Q: What does PBEsol give for marcasite-type RuAs2 (space group Pnnm) (+1% uniaxial strain along [010]) (remark: without LO-TO splitting)?
A: The ω$_{max}$(Γ) is 301 cm-1.